First-principles data

Task: estimate the r²SCAN-D4//ωB97X-D3(BJ) result for the gas-phase dissociative ionization e⁻ + Zr(OtBu)3 → Zr(OtBu)2⁺ + OtBu + 2 e⁻ (remark: not checked against measurements).
Answer: 0 K thermochemical threshold energy 10.54 eV

Task: estimate the r²SCAN+rVV10 result for B2H6 adsorbed on a free sheet of graphene (coverage 0.77 per nm², intact) (remark: not checked against measurements).
Answer: E_ads (negative for stable adsorption) -0.24 eV

Q: What does dielectric-dependent range-separated hybrid r²SCAN give for an adatom of Sb on free-standing monolayer InSe?
A: The q at EF = E_VBM + Eg/2 is 1 e, the upper limit of the stable charge-state range is 1 e and the minimum stable defect charge q_min is -1 e.

Task: estimate the PBEsol on r²SCAN+rVV10 geometries result for TiO2 (rutile) ((001) film strained to 25% of the lattice mismatch with WO2, space group I-4, ideal rutile axes with a ≤ b) (remark: not checked against measurements; its symmetry isn't settled).
Answer: average Born effective charge of Ti along the a axis 5.89 e, average Born dynamical charge of Ti along b 5.89 e, mean Born effective charge Z*cc of Ti 7.60 e, average Born effective charge of O along the a axis -2.95 e, average Born dynamical charge of O along b -2.95 e and mean Born effective charge Z*cc of O -3.80 e

Task: estimate the ωB97M-V/SMD//B3LYP-D4 result for the aqueous cleavage of the Sn-O bond of Sn(CH3)(OH)2-OSn(OH)2CH3 (a cluster model of a tin-oxo resist) by acid hydrolysis with H3O⁺ (3 extra explicit H2O, [etchant] = 1 M, hydrolysis pathway) (remark: this method missed its lab check; includes the metal's uptake of water; the metal may hold too few waters; forms with a further bridge, which can be much lower, were left out).
Answer: Gibbs free energy of association of the separated reactants into the reactant complex at 25 °C -24.0 kJ/mol and free energy of the product complex with respect to the isolated reactants at 25 °C -12.7 kJ/mol

Task: estimate the ωB97M(2)//PBE0-D3(BJ) result for the gas-phase reaction SnH3(OMe) → SnH2 + MeOH (remark: not checked against measurements).
Answer: ΔH‡_298K for a single step 197.7 kJ/mol

Task: estimate the ωB97M-V//r²SCAN+rVV10 result for the reaction O-H* + Ru(EtCp)2 → O-Ru(EtCp)* + EtCpH (Ru(EtCp)2 = bis(ethylcyclopentadienyl)ruthenium) at a full inhibitor layer of bis(dimethylamino)dimethylsilane (bound by SiMe2(NMe2)2 + H* → SiC4H12N* + C2H7N; 2.1 per nm²) on amorphous SiO2 with 4.1 OH per nm² (1.45 nm² cell) (remark: not checked against measurements; one patch of a glass that a learned potential made; the slab has a lower form).
Answer: TS energy relative to separated reactants 2.30 eV, energy barrier with respect to the adsorbed state 3.21 eV, reaction energy from the separated reactants to the adsorbed products 1.61 eV and ΔEr for non-interacting reactants going to non-interacting products 2.25 eV

Q: What does a collision-limit estimate on r²SCAN-D4//PBE0-D3(BJ) with Lindemann falloff give for the gas-phase reaction Zn(iPr-amd)(C2H5) → Zn(C2H5) + iPr-amd (iPr-amd: N,N'-diisopropylacetamidinate) (remark: not checked against measurements)?
A: The log10 of the upper-bound first-order rate constant (s⁻¹) at 300 °C under 100 Pa of N2 is -10.7.

Task: estimate the LAK on r²SCAN geometries result for an O atom (bonded to 1 Ga and 3 Zn; 3.64 Å from the defect) at an O vacancy holding two H (charge +2; as one H on metal and a hydroxyl; the missing O was bonded to 1 Ga and 2 Zn; nearest metals Ga at 2.1 Å, Zn at 2.2 Å, Zn at 2.5 Å, Zn at 3.3 Å and Ga at 3.9 Å) in low-density non-crystalline InGaZnO4 (mass density 5.53 g/cm³) (remark: such values missed their lab check; a learned potential made the glass).
Answer: nuclear quadrupole coupling constant C_Q of ¹⁷O 1.84 MHz

Q: What does transition-state theory on r²SCAN+rVV10 give for bis(2,4-dimethylpentadienyl)ruthenium adsorbed on bare TiSi2 (C54) (001) (10 Pa gas pressure, 1.57 nm² cell) (remark: not checked against measurements; crowded by its periodic images; includes a rearrangement of the surface; the adsorbed molecule has a nearly broken bond; the slab has a lower form)?
A: The log10(θ) at adsorption-desorption equilibrium for the intact molecule, 250 °C, reactions ignored is 0.0.

Q: What does ωB97M-V//ωB97X-D3(BJ) give for gaseous SMe (name: methanethiyl radical)?
A: The S 3p character of the vertically ionized orbital is 93 %, the H 1s character of the vertically ionized orbital is 6 % and the RMS radius of the vertically ionized orbital is 1.4 Å.

Task: estimate the RPBE//rev-vdW-DF2 result for CH3CHCHC(CH3)O on Co/Si-terminated CoSi2(110) (remark: the same calculation in rev-vdW-DF2 missed its lab check).
Answer: adsorption energy (negative values indicate binding) -0.71 eV and energy of formation from CH4(g), H2O(g) and H2(g) 5.25 eV